DFT results

| Compound | System | Functional | Remark | Result |
|---|---|---|---|---|
| the gas-phase reaction SiCl(CH3)3 + SiF(OSiH3)3 → SiF(CH3)3 + SiCl(OSiH3)3 | second reactant: a molecular model of a fluoride; surface modeled: silica | PW6B95-D3(BJ)//ωB97X-D3(BJ) | not checked against measurements | ΔrH(298 K) 13.0 kJ/mol |
| gas-phase reaction WCp2H2 + H2O → WCpH2(OH) + CpH | - | CCSD(T)//PBE0-D3(BJ) | not checked against measurements | ΔH_rxn at 298 K 155.3 kJ/mol |
| gas-phase reaction Hf(NMe2)4 → HfH(NMe2)3 + MeN=CH2 | - | ωB97M(2)//PBE0-D3(BJ) | not checked against measurements | ΔH_rxn at 298 K 190.0 kJ/mol |
| homogeneous gas-phase protolytic reaction between SiH2Cl2 and HCl producing SiHCl3 and H2 | - | r²SCAN-D4//ωB97X-D3(BJ) | - | ΔrH(298 K) -88.2 kJ/mol |
| the gas-phase reaction AlH(CH3)Cl → Al(CH3)Cl + H | - | RPBE//PBE0-D3(BJ) | not checked against measurements | ΔrH(298 K) 320.1 kJ/mol |
| the gas-phase reaction HfCp2Cl2 + Si(OH)(NH2)3 → Hf(OSi(NH2)3)Cp2Cl + HCl | second reactant: a molecular model of a silanol on nitride; surface modeled: silicon nitride | PW6B95-D3(BJ)//ωB97X-D3(BJ) | not checked against measurements | ΔrH(298 K) 8.5 kJ/mol |
| gas-phase reaction P(NHMe)3 → PH(NHMe)2 + HN=CH2 | - | ωB97M-V//PBE0-D3(BJ) | not checked against measurements | ΔH_rxn at 298 K 129.6 kJ/mol; Gibbs energy change on reaction at 298 K and 1 bar 82 kJ/mol; Gibbs energy change on reaction at 500 K and 1 bar 48 kJ/mol; Gibbs energy change on reaction at 700 K and 1 bar 15 kJ/mol |
| gas-phase protolysis RuCp2 + N2H4 → Ru(NH2NH)Cp + CpH | - | PW6B95-D3(BJ)//ωB97X-D3(BJ) | the same calculation in ωB97M-V missed its lab check on transition metals' reaction enthalpies | ΔrH(298 K) 235.0 kJ/mol |
| gas-phase reaction ZnI2 → ZnI + I | - | CCSD(T)//PBE0-D3(BJ) | - | ΔrH(298 K) 314.7 kJ/mol |
| the gas-phase reaction Co(acac)3 + HF → CoF(acac)2 + Hacac | acac: acetylacetonato | PBE0-D3(BJ) | not checked against measurements; the functionals disagree widely; a ground state's spin is unsure | ΔH_rxn at 298 K 59.4 kJ/mol; reaction entropy ΔSr (298 K, 1 bar) 117 J/(mol K) |
| gas-phase reaction AsH2(NCO) → AsH + HNCO | - | r²SCAN-D4//PBE0-D3(BJ) | not checked against measurements | ΔH_rxn at 298 K 134.6 kJ/mol |
| gas-phase reaction B(vinyl)Cl2 → BHCl2 + C2H2 | - | ωB97M(2)//PBE0-D3(BJ) | not checked against measurements | ΔH_rxn at 298 K 200.6 kJ/mol |